Simulation summary

formula	symmetry	case	functional	result
NaSi2N3(110) surface	Cmc21	d_slab = 14.3 Å	HSE06@PBE	ionization potential 5.34 eV
PtHfGe2(100) surface	Pmn21	d_slab = 7.6 Å	LDA	calculated VBM–CBM gap 0.00 eV
GaInAsSb	P3m1	Si dopant on a Ga site, substitution level 1/9	PBE	N(E) within ~0.4 eV of EF 0.179 states/eV per atom
CoFeLi2P2	P-4m2	Ni dopant on a Li site, substitution level 1/8	SevenNet-l3i5 (machine-learned potential)	substitution energy E_sub 0.69 eV
Al2GaInP4(11-20) surface	R3m	d_slab = 7.9 Å	HSE06+D3(BJ)	ionization potential 6.03 eV
HgCd4Se2Te3	Imm2	neutral vacancy on the Se sublattice (site 2 of 2), cell size N_atoms = 30	PBE+D3	calculated largest spacing between adjacent energy levels near the Fermi level 0.773 eV; calculated E_LUMO − E_HOMO 0.773 eV
Ge9Sn2C	Cm	-	GFN1-xTB (tight binding)	atomic volume 22.5 A^3/atom
WSSe	R3m	-	r2SCAN	me* 0.50 mₑ
β-NaS	P63/mmc	Sb substituting for S, under +1% of biaxial strain in the (0001) plane, 1 in 16	PBEsol	a 4.500 Å; c 10.15 Å; average distance from the dopant site to its nearest neighbor 2.507 Å; volume change per atom 1.577 %
TiHf2C3	P-3m1	neutral Ti-on-Hf antisite, 24-atom cell, chemical potentials of the pure elements	r2SCAN	formation energy E_f 0.47 eV
Rb2S3(100) surface	Cmc21	d_slab = 7.4 Å	PBEsol	specific surface energy 0.23 J/m2
γ-Y2Si2O7(010) surface	P21/c	d_slab = 5.4 Å	PBEsol	specific surface energy 1.14 J/m2